First-principles data

Compound, Space group, System, Method, Remark, Result
gaseous BiMe2, -, name: dimethylbismuth, G0W0@ωB97X-D3(BJ)//ωB97X-D3(BJ), not checked against measurements, "binding energy of the occupied level numbered 1 from the HOMO, degenerate sets counted once 7.5 eV; binding energy of the occupied level numbered 2 from the HOMO, degenerate sets counted once 9.1 eV; binding energy of the occupied level numbered 3 from the HOMO, degenerate sets counted once 9.4 eV; binding energy of the occupied level numbered 4 from the HOMO, degenerate sets counted once 10.2 eV; binding energy of the occupied level numbered 5 from the HOMO, degenerate sets counted once 13.8 eV; binding energy of the occupied level numbered 6 from the HOMO, degenerate sets counted once 14.2 eV"
NbSi2, P6222, substitutional tin on the silicon site (Sn_{Si}), PBEsol on r²SCAN geometries, not checked against measurements, "Sn impurity formation energy, referenced to bulk Sn and bulk Si 1.57 eV"
4H-SiC (P63mc) with Se on 1.56% of the C sites (7.6×10²⁰ cm⁻³), -, "periodic array of neutral dopants, site beside 4 Si (hexagonal), at the undoped r2SCAN lattice, site symmetry m, no spin-orbit coupling", LAK on r²SCAN geometries, "not checked against measurements; another form is close in energy, and other methods may prefer it; one dopant per cell can't show mixed charge states", no. of free carriers per dopant (host conduction or valence band) 0.00
the aqueous cleavage of the Zr-O bond of ZrF3-OSi(OH)3 (a cluster model of a silicate of Zr) by H3PO4, -, "3 further explicit waters, etchant at 1 mol/L, a path on which the metal first binds the new group", ωB97M-V/SMD//B3LYP-D4, "this method missed its lab check; includes the metal's uptake of water; the metal may hold too few waters; forms with a further bridge, which can be much lower, were left out", "electronic energy ΔE of the prereaction complex referenced to the free reactants -143.5 kJ mol⁻¹; electronic energy ΔE of the first TS (formation of the zirconium-oxygen bond) with the isolated reactants as zero -118.8 kJ mol⁻¹; ΔE_elec of Int1 (incoming non-aqua ligand coordinated to the metal, bond not yet cleaved) relative to infinitely separated reactants -160.9 kJ mol⁻¹; electronic energy of the second transition state (hydrogen transfer) with respect to the isolated reactants -137.9 kJ mol⁻¹; electronic energy of IM2 (uncleaved, with a new non-water group attached to the metal) relative to the sum of the isolated reactant energies -155.2 kJ mol⁻¹; electronic energy of the third saddle point (Zr-O breaking) relative to the separated-reactant limit -136.6 kJ mol⁻¹"
"(100) surface of Si0.5Ge0.5 with each dimer capped by OH at silicon and H at germanium, the groups alternating sides along the row", -, "Si atom (in SiH3; bonded to 3 H, and to O of the surface) of reacted Si2H6 (split into SiH3 (on Si) and H4OSi (with OH from the slab, with no bond to the surface)), coverage 0.82 per nm²", PBEsol ΔSCF on r²SCAN+rVV10 geometries, not checked against measurements; one random arrangement of the alloy; other products may be lower, "BE(Si 2p3/2) − BE(Si 2p3/2, Si bonded to 3 H and Si in Si2H6 gas) -0.21 eV"
shorted MIM capacitor with a wurtzite Al0.67Sc0.33N(0001) dielectric and Pt(111) electrodes, -, "8 cation planes thick, ordered alloy with zigzag chains of the rarer cation, fcc Pt strained to fit the film, abrupt single-domain model, with W in place of the metal of the electrode's first plane at its top interface", LDA on r²SCAN+rVV10 geometries, "not checked against measurements; an electrode reconstructed; such voltages were far off in lab checks, mostly with the wrong sign", "built-in voltage (Φ_Bn,top − Φ_Bn,bottom)/q at D = 0 -0.81 V"
reaction RhCp(CO)* → Rh(CO)* + (Cp)* on Rh(211), -, -, harmonic transition-state theory on RPBE//rev-vdW-DF2, "an adsorbate's ring lies on the surface, and has nearly left its metal; the saddle has no imaginary mode on a rigid slab", log10 of the rate constant of the forward reaction in s⁻¹ at 200 °C 8.4; log10 of the rate constant of the forward reaction in s⁻¹ at 300 °C 9.2; log10 of the rate constant of the forward reaction in s⁻¹ at 400 °C 9.7
diamond cubic Si, Fd-3m, "fluorine–carbon complex (F_{i}–C_{Si}), net spin 0 μB at charge +1 and 1 μB at charge 0", HSE06 hybrid DFT, "one charge is never the lowest (negative U); from an extrapolated curve; such barriers missed their lab check, and real ones can be far lower", classical electron capture barrier at charge +1 from the configuration coordinate diagram 0.00 eV; classical hole capture barrier at charge 0 from the configuration coordinate diagram 0.56 eV
gaseous CuCl(NCMe), -, name: (acetonitrile)chlorocopper, ωB97M-V//ωB97X-D3(BJ), not checked against measurements; the ion may have a lower form, AEA (anion rearranges) 0.48 eV
amorphous indium-gallium oxide (1:5 In:Ga), -, "mean spectrum of 8 random O atoms, defect-free, quenched sample 1, 1 eV broadening, energy scale calibrated to ZnO's measured peak", r²SCAN with a full core hole, not checked against measurements; a learned potential made the glass, "σ_peak (O K-edge absorption, 1st of 2 peaks) 1.14 Mb; peak absorption cross section at the oxygen K edge (2nd peak out of 2) 0.73 Mb"
monoclinic HfO2, -, "tin–niobium complex (Sn_{Hf}–Nb_{Hf}), charge -2, spin 1/2, about C1 symmetry, nucleus: O with 3 Hf at 2.07 to 2.32 Å and 1 Nb at 2.27 Å, 2.27 Å from the atom with the most spin", HSE06 hybrid DFT, -, smallest-magnitude principal value of the ¹⁷O hyperfine tensor 1.87 MHz; oxygen-17 hyperfine interaction tensor eigenvalue with the middle absolute value 3.84 MHz; largest-magnitude principal value of the ¹⁷O hyperfine tensor -7.05 MHz; A_iso^core(¹⁷O) 1.26 MHz
single-layer SnSe with the SnS-type structure, -, "at +2% strain along the zigzag axis with the other axis held, in a form that is relaxed from a start with the two planes slid opposite ways, and the metals close together between the chalcogens, on the polar form's lattice", r²SCAN+rVV10, not checked against measurements, total energy minus that of the polar form 242.26 meV per 4-atom cell
the reaction SiCl2F* → SiClF* + Cl* on Si-terminated Mo5Si3(110), -, -, harmonic transition-state theory on optB88-vdW//rev-vdW-DF2, the same calculation in rev-vdW-DF2 missed its lab check on barriers, "log10 of the rate constant of the forward reaction in s⁻¹ at 200 °C 9.5; log10 of the rate constant of the forward reaction in s⁻¹ at 300 °C 10.1; log10 of the rate constant of the forward reaction in s⁻¹ at 400 °C 10.6; log10 of the reverse rate constant in s⁻¹ at 300 °C, per site at unit coverages 3.6"
CuAl2, I4/mcm, "C16 structure, in shear on (110) along [1-11], other stresses relaxed", RPBE, -, Cauchy shear stress at 18.6% shear strain 5.64 GPa; Cauchy shear stress at 19.2% shear strain 5.62 GPa; Cauchy shear stress at 20.1% shear strain 5.53 GPa; Cauchy shear stress at 21% shear strain 5.35 GPa
glassy TiO2, -, "reaction Ti-O + H2S → Ti-SH + H-O of one molecule with one Ti-O bond, at one 2.17 Å bond picked as typical, with the attacked Ti bonded to 6 O, and the leaving O to 3 Ti at angles of 102° and 112° to the bond", rev-vdW-DF2 on r²SCAN+rVV10 geometries, "barely checked against measurements; a learned potential made the glass; other bonds change too; probably about 0.2 eV too low, to judge by coupled cluster on molecules; the search is unsure in glasses with a metal; the attacked bond doesn't fully break; includes a lasting rearrangement of the glass", barrier height ΔE‡ relative to the infinitely separated molecule and glass 3.82 eV
amorphous gallium-zinc oxide (1:5 Ga:Zn), -, "Ga atom (bonded to 5 O; 3.76 Å from the defect) at interstitial H (charge -1; as a hydroxyl; nearest metals Zn at 2.3 Å, Zn at 2.3 Å, Zn at 2.4 Å, Zn at 2.4 Å and Zn at 2.5 Å)", r2SCAN meta-GGA, "not checked against measurements; a learned potential made the glass; it may ionize in a larger cell; metals trap two of the electrons, and in HSE06 such forms are almost never as stable as charge +1; includes a lasting rearrangement of the glass; without the cell's charged background, about 0.2 eV higher per unit of positive charge; with the core hole its sign may differ", "Ga 1s binding energy shift in the initial-state approximation, relative to the Ga mean in the pristine film -0.02 eV; defect-induced initial-state shift in the Ga 1s binding energy of the same atom -0.17 eV"